DFT results

G0W0 with the Bethe-Salpeter equation (from r2SCAN) predicts that wollastonite-type CaGeO3 (remark: estimated for the indirect exciton, with the direct one at 5.89 eV) has a calculated optical gap E_opt from G_0W_0 plus the Bethe-Salpeter equation of 5.74 eV.